We ran r²SCAN on a neutral As vacancy in InAlAsSb [R3m] (28-atom cell) and found that its mean radial shift ⟨Δr⟩ of the defect's first neighbours (negative if inward) is 0.001 Å and its maximum host-atom displacement is 1.617 Å.
When a neutral Zr antisite on the Hf site (site 1 of 2) in ordered Hf0.75Zr0.25O2 [I-42m, tetragonal] (24-atom supercell) is calculated with GGA-PBE, the mean radial shift ⟨Δr⟩ of the defect's first neighbours (negative if inward) is 0.002 Å and the maximum host-atom displacement is 0.020 Å.
We ran GGA-PBE on a neutral Si vacancy defect (site 1 of 2) in ordered Hf0.5Zr0.5SiO4 [I-4m2, tetragonal] (36-atom supercell) and found that its mean radial shift ⟨Δr⟩ of the defect's first neighbours (negative if inward) is 0.071 Å and its maximum host-atom displacement is 0.097 Å.
When a neutral W vacancy defect in TaNbWP3 [P3m1, trigonal] (24-atom supercell) is calculated with GGA-PBE, the mean radial shift ⟨Δr⟩ of the defect's first neighbours (negative if inward) is -0.059 Å and the maximum host-atom displacement is 0.061 Å.
We ran GGA-PBEsol on a neutral O vacancy defect (next to 1 Hf and 2 Zr) in ordered Hf0.25Ti0.25Zr0.5O2 [C222, orthorhombic] (36-atom supercell) and found that its mean radial shift ⟨Δr⟩ of the defect's first neighbours (negative if inward) is -0.013 Å and its maximum host-atom displacement is 0.093 Å.
We ran GGA-PBEsol on a neutral Si vacancy defect (next to 5 Si and 5 W) in W3Ge2Si4 [Fmm2, orthorhombic] (27-atom supercell) and found that its mean radial shift ⟨Δr⟩ of the defect's first neighbours (negative if inward) is -0.010 Å and its maximum host-atom displacement is 0.165 Å.
When a neutral C vacancy defect in ordered Hf0.5Zr0.5C [R-3m, rhombohedral] (28-atom supercell) is calculated with GGA-PBE, the mean radial shift ⟨Δr⟩ of the defect's first neighbours (negative if inward) is 0.087 Å and the maximum host-atom displacement is 0.088 Å.
When a neutral Nb antisite on the Mo site in MoNbS4 [P-6m2, hexagonal] (-1.2% biaxial strain in the (0001) plane, 24-atom supercell) is calculated with PBE+D3(BJ), the mean radial shift ⟨Δr⟩ of the defect's first neighbours (negative if inward) is 0.032 Å and the maximum host-atom displacement is 0.032 Å.
We ran GGA-PBE on a neutral Ca antisite on the Mg site in CaMgH4 [P21/m, monoclinic] (24-atom supercell) and found that its mean radial shift ⟨Δr⟩ of the defect's first neighbours (negative if inward) is 0.179 Å and its maximum host-atom displacement is 0.482 Å.
When a neutral As antisite on the Cd site in ordered CdAs0.5P1.5 [C2, monoclinic] (24-atom supercell) is calculated with GGA-PBEsol, the mean radial shift ⟨Δr⟩ of the defect's first neighbours (negative if inward) is -0.010 Å and the maximum host-atom displacement is 0.234 Å.
When a neutral Si vacancy (site 1 of 4) in Ti3IrSi4 [Pmc21] (32-atom cell) is calculated with GGA-PBE, the mean radial shift ⟨Δr⟩ of the defect's first neighbours (negative if inward) is -0.012 Å and the maximum host-atom displacement is 0.192 Å.
We ran r²SCAN on a neutral Ge vacancy defect in GeTi3O8 [C2/m, monoclinic] (48-atom supercell) and found that its mean radial shift ⟨Δr⟩ of the defect's first neighbours (negative if inward) is 0.192 Å and its maximum host-atom displacement is 0.240 Å.
We ran GGA-PBEsol on a neutral N vacancy defect (next to 3 Al and 1 Ga) in In2GaAl3N6 [Cm, monoclinic] (36-atom supercell) and found that its mean radial shift ⟨Δr⟩ of the defect's first neighbours (negative if inward) is 0.051 Å and its maximum host-atom displacement is 0.096 Å.
We ran GGA-PBEsol on a neutral Zr vacancy defect in ordered Zr0.5Hf0.5O2 [I-4m2, tetragonal] (30-atom supercell) and found that its mean radial shift ⟨Δr⟩ of the defect's first neighbours (negative if inward) is 0.197 Å and its maximum host-atom displacement is 0.273 Å.
When a neutral S vacancy (site 1 of 3) in Ti2ZrS6 [P-3m1] (36-atom cell) is calculated with r²SCAN+D3(BJ), the mean radial shift ⟨Δr⟩ of the defect's first neighbours (negative if inward) is 0.035 Å and the maximum host-atom displacement is 0.035 Å.
We ran GGA-PBEsol on a neutral Si vacancy defect (site 1 of 2) in SiO2 (silica) [C2, monoclinic] (36-atom supercell) and found that its mean radial shift ⟨Δr⟩ of the defect's first neighbours (negative if inward) is -0.162 Å and its maximum host-atom displacement is 0.942 Å.
We ran GGA-PBEsol on a neutral Ca vacancy in SrCaCu2O4 [P4/mmm] (32-atom cell) and found that its mean radial shift ⟨Δr⟩ of the defect's first neighbours (negative if inward) is 0.131 Å and its maximum host-atom displacement is 0.131 Å.
When a neutral Ge vacancy (site 2 of 3) in Ge3Si3N8 [Pm] (28-atom cell) is calculated with r²SCAN, the mean radial shift ⟨Δr⟩ of the defect's first neighbours (negative if inward) is -0.016 Å and the maximum host-atom displacement is 0.358 Å.
When a neutral As-on-Cd antisite in SrCdZnAs2 [P3m1] (45-atom cell) is calculated with GGA-PBEsol, the mean radial shift ⟨Δr⟩ of the defect's first neighbours (negative if inward) is -0.051 Å and the maximum host-atom displacement is 0.073 Å.
We ran GGA-PBEsol on a neutral C vacancy defect (site 6 of 8) in ordered Sn0.125Si0.875C [Pm, monoclinic] (32-atom supercell) and found that its mean radial shift ⟨Δr⟩ of the defect's first neighbours (negative if inward) is 0.004 Å and its maximum host-atom displacement is 0.129 Å.
We ran LDA on a neutral Cu vacancy defect (next to 9 Cu and 3 Pt) in PtCu4 [R-3m, rhombohedral] (35-atom supercell) and found that its mean radial shift ⟨Δr⟩ of the defect's first neighbours (negative if inward) is -0.018 Å and its maximum host-atom displacement is 0.032 Å.
We ran GGA-PBE on a neutral P antisite on the Al site in ordered In0.5Al0.5P0.5Sb0.5 [Pmm2, orthorhombic] (32-atom supercell) and found that its mean radial shift ⟨Δr⟩ of the defect's first neighbours (negative if inward) is 0.010 Å and its maximum host-atom displacement is 0.231 Å.
We ran r²SCAN+D3(BJ) on a neutral S-on-Sn antisite in HfSnTe3S [Pm] (24-atom cell) and found that its mean radial shift ⟨Δr⟩ of the defect's first neighbours (negative if inward) is -0.131 Å and its maximum host-atom displacement is 0.337 Å.
We ran GGA-PBEsol on a neutral Te vacancy defect in SnTe2 (tin ditelluride) [I41/amd, tetragonal] (24-atom supercell) and found that its mean radial shift ⟨Δr⟩ of the defect's first neighbours (negative if inward) is 0.176 Å and its maximum host-atom displacement is 0.299 Å.